Calculated properties

Calculations on Cd2SeTe in R3m (+2% biaxial strain in the (0001) plane) with PBE+D3(BJ) yield a V/N of 33 Å^3/atom. Calculations on WTiV2O8 in Cmmm, orthorhombic with PET-OMat-S (machine-learned potential) yield a V/N of 11 Å^3/atom. Calculations on AlNbO4 in Pmma, orthorhombic with MACE-MPA-0 (machine-learned potential) yield a V/N of 14 Å^3/atom. Calculations on ZrPdGeSi in Pm, monoclinic with DFT-PBEsol yield a V/N of 17 Å^3/atom.